According to transition-state theory on optB88-vdW//r2SCAN+rVV10 (no better than guessing on published processes), the initial uptake of trichloro(cyclopentadienyl)hafnium after the inhibitor aniline (100 Pa; a layer with a one-molecule gap in each cell wherever it stays) on pristine W(110) compared with an amorphous Si₃N₄ surface carrying 4.3 NH₂ and 4.3 NH groups per nm² (precursor partial pressure 10 Pa) (remark: r2SCAN+rVV10 missed its lab check on sticking probabilities; first steps on ideal surfaces, not a film's selectivity; one patch of a glass that a learned potential made; the slab has a lower form; this approach missed its lab check on selectivity; uptake on W(110) may be too high) has a log10 uptake rate on W(110) minus log10 uptake rate on Si₃N₄ at 150 °C of 0.4, a log10 uptake rate on W(110) minus log10 uptake rate on Si₃N₄ at 250 °C of 1.5 and a log10 uptake rate on W(110) minus log10 uptake rate on Si₃N₄ at 350 °C of 2.4.